DFT results

formula; symmetry; system; theory; remark; result
cubic Ni2ZnC; Fm-3m; -; PET-OMat-S (machine-learned potential); without LO-TO splitting; ω_max(Γ) 271 cm-1
trigonal Ru3PtNi3Ge4; P3m1; -2.25% (0001) biaxial strain; RPBE; -; theoretical Eg 0.00 eV